compound; case; method; remark; result
anatase TiO2 with 4 Al for Ti and 4 Ta for Ti in 8 formula units; lowest arrangement found, stress-free, space group P2/c, the ideal anatase cell's axes a ≤ b; PBEsol on r2SCAN+rVV10 geometries; not checked against measurements; "average a-axis dynamical effective charge of aluminum 3.74 e; ⟨Z*_bb⟩ of Al 3.74 e; average Born effective charge of Al along the c axis 3.32 e; average a-axis dynamical effective charge of tantalum 5.47 e; ⟨Z*_bb⟩ of Ta 5.47 e; average Born effective charge of Ta along the c axis 5.81 e"
rutile-type TiO2 with 2 substitutional Al on the Ti sublattice and 1 vacancy on the O sublattice per 8-formula-unit cell; lowest-energy configuration found, (101) film under +1% biaxial strain, space group P1, ideal rutile axes; PBEsol on r2SCAN+rVV10 geometries; not checked against measurements; "average a-axis dynamical effective charge of aluminum 3.44 e; ⟨Z*_bb⟩ of Al 3.46 e; average Born effective charge of Al along the c axis 3.52 e; average a-axis dynamical effective charge of titanium 5.09 e; ⟨Z*_bb⟩ of Ti 5.11 e; average Born effective charge of Ti along the c axis 6.37 e"
layered perovskite Sr4Ti3O10 (Ruddlesden-Popper) with 1 Al and 1 Nb in place of Ti for every 2 formula units; lowest arrangement found, stress-free, space group Cmmm, the ideal Ruddlesden-Popper cell's axes a ≤ b; PBEsol on r2SCAN+rVV10 geometries; not checked against measurements; "average a-axis dynamical effective charge of aluminum 4.06 e; ⟨Z*_bb⟩ of Al 4.06 e; average Born effective charge of Al along the c axis 3.95 e; average a-axis dynamical effective charge of niobium 6.24 e; ⟨Z*_bb⟩ of Nb 6.24 e; average Born effective charge of Nb along the c axis 7.56 e"
perovskite SrTiO3 with 6 La for Sr and 6 Al for Ti in 8 formula units; one quasi-random cell, stress-free, space group Ama2, pseudocubic axes a ≤ b ≤ c; PBEsol on r2SCAN+rVV10 geometries; not checked against measurements; "average a-axis dynamical effective charge of aluminum 2.95 e; ⟨Z*_bb⟩ of Al 3.22 e; average Born effective charge of Al along the c axis 3.22 e; average a-axis dynamical effective charge of titanium 6.62 e; ⟨Z*_bb⟩ of Ti 5.30 e; average Born effective charge of Ti along the c axis 5.30 e"
rutile-type TiO2 with 2 substitutional Al on the Ti sublattice and 1 vacancy on the O sublattice per 16-formula-unit cell; coherent (110) epitaxy on RuO2, most stable of the configurations tested, Cm, axes in the ideal rutile setting with a ≤ b; PBEsol on r2SCAN+rVV10 geometries; "not checked against measurements; the rutile cell can't hold a distortion that may lower it; for one orientation of the dopants"; "average a-axis dynamical effective charge of aluminum 3.99 e; ⟨Z*_bb⟩ of Al 3.99 e; average Born effective charge of Al along the c axis 3.52 e; average a-axis dynamical effective charge of titanium 5.58 e; ⟨Z*_bb⟩ of Ti 5.58 e; average Born effective charge of Ti along the c axis 6.38 e"
rutile-type TiO2 with 2 substitutional Al on the Ti sublattice and 1 vacancy on the O sublattice per 24-formula-unit cell; lowest arrangement found, stress-free, space group Amm2, the ideal rutile cell's axes a ≤ b; PBEsol on r2SCAN+rVV10 geometries; not checked against measurements; "average a-axis dynamical effective charge of aluminum 4.08 e; ⟨Z*_bb⟩ of Al 4.08 e; average Born effective charge of Al along the c axis 3.47 e; average a-axis dynamical effective charge of titanium 5.72 e; ⟨Z*_bb⟩ of Ti 5.72 e; average Born effective charge of Ti along the c axis 7.26 e"
(Al, P) co-doped rutile TiO2 with 1 Al and 1 P on Ti sites in 8 formula units; most stable configuration found, cell and ions fully relaxed, P1 symmetry, ideal rutile axes (a ≤ b); PBEsol on r2SCAN+rVV10 geometries; not checked against measurements; "average a-axis dynamical effective charge of aluminum 3.35 e; ⟨Z*_bb⟩ of Al 3.41 e; average Born effective charge of Al along the c axis 3.95 e; average a-axis dynamical effective charge of oxygen -2.38 e; ⟨Z*_bb⟩ of O -2.49 e; average Born effective charge of O along the c axis -3.03 e"
rutile TiO2 with 2 Ti replaced by Al and 2 O by F in a supercell of 8 formula units; lowest-energy configuration found, relaxed to zero stress, space group Cm, parent rutile axes with a ≤ b; PBEsol on r2SCAN+rVV10 geometries; not checked against measurements; "average a-axis dynamical effective charge of aluminum 3.72 e; ⟨Z*_bb⟩ of Al 3.72 e; average Born effective charge of Al along the c axis 3.47 e; average a-axis dynamical effective charge of titanium 5.18 e; ⟨Z*_bb⟩ of Ti 5.18 e; average Born effective charge of Ti along the c axis 6.70 e"
(Al, F) co-substituted perovskite SrTiO3 (1 Al on Ti sites and 1 F on O sites per 4 formula units); zero-stress geometry in P4, lowest-energy atomic arrangement found, axes chosen so that a_pc ≤ b_pc ≤ c_pc; PBEsol on r2SCAN+rVV10 geometries; not checked against measurements; "average a-axis dynamical effective charge of aluminum 4.07 e; ⟨Z*_bb⟩ of Al 4.07 e; average Born effective charge of Al along the c axis 3.38 e; average a-axis dynamical effective charge of oxygen -2.93 e; ⟨Z*_bb⟩ of O -2.93 e; average Born effective charge of O along the c axis -2.71 e"
coherent, periodic (110) multilayer of perovskite-phase SrTiO3 and LaAlO3; 1 and 1 cation planes in turn, stress-free, space group Pmma, pseudocubic axes a ≤ b; PBEsol on r2SCAN+rVV10 geometries; not checked against measurements; "average a-axis dynamical effective charge of aluminum 3.83 e; ⟨Z*_bb⟩ of Al 3.83 e; average Born effective charge of Al along the c axis 2.99 e; average a-axis dynamical effective charge of titanium 5.42 e; ⟨Z*_bb⟩ of Ti 5.42 e; average Born effective charge of Ti along the c axis 6.69 e"
TiO2:Al,H (rutile, 1 Al_Ti + 1 H_i in 8 f.u.); most stable configuration considered, (110) epilayer with -2% biaxial strain, P1 symmetry, undistorted rutile axes ordered so that a ≤ b; PBEsol on r2SCAN+rVV10 geometries; not checked against measurements; "average a-axis dynamical effective charge of aluminum 3.54 e; ⟨Z*_bb⟩ of Al 3.51 e; average Born effective charge of Al along the c axis 3.82 e; average a-axis dynamical effective charge of titanium 5.57 e; ⟨Z*_bb⟩ of Ti 5.80 e; average Born effective charge of Ti along the c axis 6.82 e"
rutile TiO2 with 4 Al_Ti and 2 V_O per 12-f.u. cell; one quasi-random cell, stress-free, space group Pm, the ideal rutile cell's axes a ≤ b; PBEsol on r2SCAN+rVV10 geometries; not checked against measurements; "average a-axis dynamical effective charge of aluminum 3.16 e; ⟨Z*_bb⟩ of Al 3.16 e; average Born effective charge of Al along the c axis 3.65 e; average a-axis dynamical effective charge of titanium 5.25 e; ⟨Z*_bb⟩ of Ti 5.25 e; average Born effective charge of Ti along the c axis 6.10 e"
perovskite (SrTiO3)_4 cell with Al occupying 1 and Ta occupying 1 of the Ti positions; zero-stress geometry in P4/m, lowest-energy atomic arrangement found, axes chosen so that a_pc ≤ b_pc ≤ c_pc; PBEsol on r2SCAN+rVV10 geometries; not checked against measurements; "average a-axis dynamical effective charge of aluminum 4.02 e; ⟨Z*_bb⟩ of Al 4.02 e; average Born effective charge of Al along the c axis 3.88 e; average a-axis dynamical effective charge of titanium 6.15 e; ⟨Z*_bb⟩ of Ti 6.15 e; average Born effective charge of Ti along the c axis 7.25 e"
perovskite SrHfO3 with 1 Al substituting for Hf and 1 H interstitial per 8 formula units; zero-stress geometry in P1, lowest-energy atomic arrangement found, axes chosen so that a_pc ≤ b_pc ≤ c_pc; PBEsol on r2SCAN+rVV10 geometries; not checked against measurements; "average a-axis dynamical effective charge of aluminum 3.53 e; ⟨Z*_bb⟩ of Al 3.53 e; average Born effective charge of Al along the c axis 3.55 e; average a-axis dynamical effective charge of oxygen -2.69 e; ⟨Z*_bb⟩ of O -2.55 e; average Born effective charge of O along the c axis -2.66 e"